zinc-blende GaAs (space group #216), substitutional sulfur on the arsenic site next to a missing arsenic atom, μ_tot(q = +1) = 1 μB, μ_tot(q = 0) = 0 μB
functional: hybrid DFT (HSE06)
remark: one charge is never the lowest (negative U); one vibration describes it poorly; such values missed their lab check
effective vibrational energy ħΩ of the charge +1 state along the +1/0 configuration coordinate: 8 meV
S (q = 0, from the q = +1 geometry): 33
effective vibrational energy ħΩ of the charge 0 state along the +1/0 configuration coordinate: 11 meV
photoluminescence linewidth at 0 K for recombination of a conduction-band electron with the defect in charge state +1: 0.06 eV

RhAl (space group Pm-3m), Ge migration by the vacancy mechanism, on Al's site, paired with a vacancy of Al, rich limits set by the pure elements or spontaneous vacancies, ignoring other compounds
functional: DFT (r2SCAN)
remark: this method missed its lab check; an upper bound; diffusion in real samples may be far faster
activation energy of diffusion with equilibrium vacancies, Rh-rich: 1.90 eV
activation energy of diffusion with equilibrium vacancies, Al-rich: 3.69 eV

hydroxylated rutile-phase SnO₂(110) bearing 4.7 terminal and 4.7 bridging OH groups per nm², reaction O-InMe(dmp)* + H2O → O-In(OH)(dmp)* + CH4 (co-reactant's ligand exchange; following O-H* + InMe2(dmp) → O-InMe(dmp)* + CH4; the grafted In is bonded to two OH of the surface; dmp = 3-dimethylaminopropyl), lateral cell area of 1.29 nm²
functional: transition-state theory on RPBE//r2SCAN+rVV10
remark: r2SCAN+rVV10 missed its lab check on barriers; a higher saddle may lie on the way; a lower path may exist; sensitive to the slab's thickness
base-10 logarithm of the per-site rate (s⁻¹, per free site) of barrier crossing from the gas at 1 Torr and 100 °C: -13.9
base-10 logarithm of the per-site rate (s⁻¹, per free site) of barrier crossing from the gas at 1 Torr and 200 °C: -10.5
base-10 logarithm of the per-site rate (s⁻¹, per free site) of barrier crossing from the gas at 1 Torr and 300 °C: -8.3
base-10 logarithm of the per-site rate (s⁻¹, per free site) of barrier crossing from the gas at 1 Torr and 400 °C: -6.7
log10 of the surface reaction rate constant in s⁻¹, starting from the adsorbed state, at 100 °C: -6.3
log10 of the surface reaction rate constant in s⁻¹, starting from the adsorbed state, at 200 °C: -2.3

Zn,O-codoped wurtzite Al₀.₆₇Sc₀.₃₃N with 2.08% of the cation sites occupied by Zn and 2.08% of the anion sites by O, unstressed, one Al₃₁Sc₁₆ZnN₄₇O SQS, uniform polarity inversion across the flat-layer hexagonal state
functional: r2SCAN+rVV10
remark: not checked against measurements
ferroelectric switching energy barrier: 80.8 meV per formula unit
ΔE(reversed − initial), same dopant site occupancy: 6.2 meV per formula unit

substitutional Sc at the Cu site 1.0 Å below the Al-terminated θ-CuAl₂(001) surface, scandium relaxes away from the ideal site
functional: RPBE on rescaled rev-vdW-DF2 geometries
remark: the same calculation in rev-vdW-DF2 missed its lab check on pure metals; a whole plane shifted sideways, so it may depend on the slab's size
Sc_Cu defect formation energy with chemical potentials from solid Sc and solid Cu: 0.27 eV

tetragonal BaTiO3 (space group P4mm), Ca on Ba's site
functional: hybrid DFT (HSE06)
remark: the perfect host is probably unstable at 0 K; the carriers may be the host's own; a charge may not be stable; the host's gap is unsure
transition level ε(+2/0) measured from the VBM: 0.60 eV
transition level ε(+2/0) measured down from the CBM: 2.74 eV

short-circuited Pt(111)/Hf₀.₅Zr₀.₅O₂(111)/Pt(111) capacitor with the film in the ferroelectric Pca2_1 phase, 6 cation planes thick, ordered alloy, fcc Pt strained to fit the film, abrupt single-domain model, polarization counted from cubic fluorite, with 1 O removed for each outermost cation at its top interface, at the bottom electrode
functional: LDA on r2SCAN+rVV10 geometries
remark: the same calculation in r2SCAN+rVV10 missed its lab check; an electrode reconstructed; includes any change in the interface's bonding
change in electron barrier height on polarisation reversal (pointing away from the electrode minus towards it): -0.17 eV

free-standing (-201) nanosheet of β-Ga₂O₃ (C2/m) containing 4 layers of cations, Miller indices referred to a 12.2 × 3.0 × 5.8 Å cell, clean surface
functional: r2SCAN on r2SCAN+rVV10 geometries
remark: not checked against measurements
E_surf (mean of both faces): 1.1 J m-2